Al5P3As2 in R3m, No. 160, at the lattice parameters of Ga5P3As2 | DFT (r2SCAN) | hole mass (harmonic mean over directions) 0.383 m_e